Calculated properties

Nb_2 supported on CH3-passivated Si(111), every top-layer Si atom capped by a single CH3 (lowest form found, unreacted with the surface) was studied in HSE06+D3(BJ)//r2SCAN+rVV10 (remark: the same calculation in r2SCAN+rVV10 missed its lab check; rests on an intact structure that is metastable against reacting with the surface), where its per-atom atomisation energy of the adsorbed cluster into gas-phase atoms, leaving the clean slab equals 2.10 eV.